Simulation summary

Within r²SCAN, Ta2Nb2Ru in I4/mmm is found to have an average Bader volume of Ta of 16.3 Å³, an average Bader volume of Nb of 16.6 Å³ and an average Bader volume of Ru of 19.3 Å³.

Pt₈Ga₂Sb in #12 was studied in r²SCAN, where its average Bader volume of Pt equals 17.5 Å³, its average Bader volume of Ga equals 9.8 Å³ and its average Bader volume of Sb equals 15.7 Å³.

Rb₆RaI₈ in #225 was studied in r²SCAN+rVV10, where its average Bader volume of Rb equals 30.9 Å³, its average Bader volume of Ra equals 34.2 Å³ and its average Bader volume of I equals 63.2 Å³.

ScTi₃Ru₄ in #47 was studied in r²SCAN, where its average Bader volume of Sc equals 9.4 Å³, its average Bader volume of Ti equals 9.3 Å³ and its average Bader volume of Ru equals 20.4 Å³.

Sc₄Cu₃Zn in #47 was studied in r²SCAN, where its average Bader volume of Sc equals 11.8 Å³, its average Bader volume of Cu equals 22.8 Å³ and its average Bader volume of Zn equals 23.2 Å³.

Within r²SCAN, YSc4In15 in P4/mmm is found to have an average Bader volume of Y of 17.1 Å³, an average Bader volume of Sc of 13.3 Å³ and an average Bader volume of In of 26.0 Å³.

Within r²SCAN, YScCr2B8 in P2/m is found to have an average Bader volume of Y of 12.2 Å³, an average Bader volume of Sc of 9.6 Å³, an average Bader volume of Cr of 9.3 Å³ and an average Bader volume of B of 9.1 Å³.

Within r²SCAN, Zr₂VPt₉ in #123 is found to have an average Bader volume of Zr of 11.4 Å³, an average Bader volume of V of 9.5 Å³ and an average Bader volume of Pt of 17.5 Å³.

YPaN₂Se in #107 was studied in r²SCAN, where its average Bader volume of Y equals 14.3 Å³, its average Bader volume of Pa equals 18.5 Å³, its average Bader volume of N equals 12.9 Å³ and its average Bader volume of Se equals 33.3 Å³.

TiIr in #123 was studied in r²SCAN, where its average Bader volume of Ti equals 8.9 Å³ and its average Bader volume of Ir equals 20.8 Å³.

Within r²SCAN, SrPt4Si4 in I4/m is found to have an average Bader volume of Sr of 19.7 Å³, an average Bader volume of Pt of 25.2 Å³ and an average Bader volume of Si of 10.5 Å³.

Within r²SCAN, YbGa₆ in #125 is found to have an average Bader volume of Yb of 17.2 Å³ and an average Bader volume of Ga of 19.6 Å³.